* rhombohedral Cl6CuFe (R3): r2SCAN+U+rVV10 volume 22 Å³ per atom
* tetragonal AuCl3Rb (I4/mmm): DFT-PBE volume 31 Å³ per atom
* Ba2ClF3 (P4/nmm): DFT-PBEsol volume 21 Å³ per atom
* tetragonal FFeO (P4/mbm): r2SCAN+U volume 14 Å³ per atom